First-principles data

Crystal, Space group, Method, Density [g/cm³], Energy above competing phases [meV/atom]
NiPd2F6, P21/c, r²SCAN+U, 5.57, 55